DFT results

PdAl7Ru8O32 (P-1) was studied in r2SCAN meta-GGA, where its density equals 5.65 g/cm³, its energy above competing phases equals 12 meV/atom and its cohesive energy equals 5.39 eV/atom. In the lab, ZnO (wurtzite, P63mc) shows a cohesive energy of 3.76 eV per atom. In the lab, ZnO (zincite, P63mc) shows a density of 5.606 g/cm³. h-BN-type ZnO (P63/mmc) was studied in r2SCAN+rVV10, where its density equals 6.03 g/cm³ and its cohesive energy equals 3.88 eV/atom.